DFT results

Within DFT-r2SCAN, V5Mo2Ir (I4/mmm) is found to have a mean Bader basin volume V_Bader of V of 10.8 Å3, a mean Bader basin volume V_Bader of Mo of 17.3 Å3 and a mean Bader basin volume V_Bader of Ir of 21.7 Å3.
Ta4MoSe10 (R3m) was studied in r²SCAN+rVV10, where its electric field gradient V_zz at Mo equals -8.43 ×10²¹ V/m², its Mo-site field-gradient asymmetry parameter equals 0.00, its absolute value of the nuclear quadrupole coupling constant of molybdenum equals 4.48 MHz and its highest ν_NQR(Mo) equals 1.34 MHz.
LaAu4Ge (Cmcm) was studied in DFT-r2SCAN, where its n(Ge 4s) per atom summed over filled states equals 1.6, its centroid of the occupied Ge 4s PDOS (E_F = 0) equals -8.76 eV, its n(Ge 4p) per atom summed over filled states equals 3.1 and its centroid of the occupied Ge 4p PDOS (E_F = 0) equals -3.64 eV.
Within r²SCAN+rVV10, FrNa5As2 (Immm) is found to have a convex hull distance ΔE_hull of 33 meV per atom, a ρ of 3.08 g cm⁻³ and a formation energy with SOC of -0.488 eV per atom.
LiCaNpO5 (C2/c) was studied in r²SCAN shifted to the HSE06 gap, where its refractive index n (λ → ∞) equals 2.02, its optical dielectric constant equals 4.07, its n(589 nm) equals 2.09, its long-wavelength birefringence equals 0.080, its Δn(589 nm) equals 0.052 and its Abbe coefficient equals 18.
Within DFT-r2SCAN, HfNiB3 (Cmcm) is found to have an electric field gradient V_zz at Hf of -8.23 ×10²¹ V/m², a Hf-site field-gradient asymmetry parameter of 0.44, an absolute value of the nuclear quadrupole coupling constant of hafnium of 671 MHz, a highest ν_NQR(Hf) of 141 MHz, an electric field gradient V_zz at Ni of 1.72 ×10²¹ V/m² and a Ni-site field-gradient asymmetry parameter of 0.72.
Within DFT-r2SCAN, Ba2Sr3InAl5 (P-6m2) is found to have a density of states at the Fermi level of 0.65 per eV per atom.
Within r²SCAN shifted to the HSE06 gap, rossite CaV2O6·4H2O is found to have an index of refraction at 4° to the a-axis for a wavelength of 589 nm of 1.78, a n (λ = 589 nm, E at 54° to c) of 1.84 and a n (λ = 589 nm, E at 40° to c) of 1.92.